Y2Ni2Sn3 (space group Cmcm) | r2SCAN meta-GGA | states at the Fermi level: 0.48 per eV per atom
Sc4Ru2CuGa (space group R-3m) | r2SCAN meta-GGA | states at the Fermi level: 0.51 per eV per atom